Computed values

[PET-OMat-S (machine-learned potential)] ordered Cs1.5Rb0.5Te [P-4m2, no. 115], -0.75% isotropic strain within the (001) plane: elastic strain energy = 0.392 meV per atom, average in-plane stress (σxx + σyy)/2 (tensile > 0) = -0.140 GPa
[TM] B3 BeTe, -0.75% uniaxial strain parallel to [001]: elastic strain energy = 0.296 meV per atom, σ_uniaxial (tensile > 0) = -0.567 GPa
[PBEsol+D3(BJ)] moganite (O2Si) [C2/c, no. 15], +3% isotropic strain within the (100) plane: elastic strain energy = 4.890 meV per atom, average in-plane stress (σxx + σyy)/2 (tensile > 0) = 2.122 GPa
[LDA] SnS [P3m1], +1.5% biaxial strain in the (0001) plane: elastic strain energy = 2.410 meV per atom, average in-plane stress (σxx + σyy)/2 (tensile > 0) = 0.625 GPa
[PBEsol] Al3NP2 [P-4m2, no. 115], -1.5% uniaxial strain parallel to [001]: elastic strain energy = 0.833 meV per atom, σ_uniaxial (tensile > 0) = -1.040 GPa
[PET-OMat-S (machine-learned potential)] chalcopyrite P2SnZn, +0.8% uniaxial strain parallel to [001]: elastic strain energy = 0.355 meV per atom, σ_uniaxial (tensile > 0) = 0.589 GPa
[PET-OMAD-S (machine-learned potential)] AlInN4Sc2 [R-3m, no. 166], -0.75% isotropic strain within the (0001) plane: elastic strain energy = 1.765 meV per atom, average in-plane stress (σxx + σyy)/2 (tensile > 0) = -3.570 GPa
[SevenNet-0 (machine-learned potential)] Al2As5Ga2In [I-4m2, no. 119], +1.5% uniaxial strain parallel to [110]: elastic strain energy = 0.890 meV per atom, σ_uniaxial (tensile > 0) = 0.774 GPa
[PET-OMAD-S (machine-learned potential)] CoHfNiSi3 [R3m, no. 160], -0.5% isotropic strain within the (0001) plane: elastic strain energy = 0.444 meV per atom, average in-plane stress (σxx + σyy)/2 (tensile > 0) = -1.041 GPa
[HSE06] CsF6LiZn [P312, no. 149], strained +4.5% in shear between [11-20] and [1-100]: elastic strain energy = -26.56 meV per atom, τ = -0.165 GPa
[r2SCAN] Ba3O8Sb2 [R-3m, no. 166], -2.4% isotropic strain within the (0001) plane: elastic strain energy = 7.065 meV per atom, average in-plane stress (σxx + σyy)/2 (tensile > 0) = -2.803 GPa
[r2SCAN] Ba2O8Sn3 [C2/m, no. 12], -0.75% isotropic strain within the (001) plane: elastic strain energy = 0.764 meV per atom, average in-plane stress (σxx + σyy)/2 (tensile > 0) = -1.011 GPa
[PBEsol] Br2K [C2/m, no. 12], +3% isotropic strain within the (100) plane: elastic strain energy = 2.619 meV per atom, average in-plane stress (σxx + σyy)/2 (tensile > 0) = 0.346 GPa
[LDA] wurtzite BeS, +1.5% equibiaxial strain in (11-20), other strain components zero: elastic strain energy = 4.541 meV per atom, average in-plane stress (σxx + σyy)/2 (tensile > 0) = 3.636 GPa
[r2SCAN+D3(BJ)] GaI2InSe2 [Cm, no. 8], -0.75% isotropic strain within the (010) plane: elastic strain energy = 0.347 meV per atom, average in-plane stress (σxx + σyy)/2 (tensile > 0) = -0.230 GPa
[r2SCAN] SiC [P42/mnm], -1% uniaxial strain along [100]: elastic strain energy = 1.183 meV per atom, σ_uniaxial (tensile > 0) = -3.442 GPa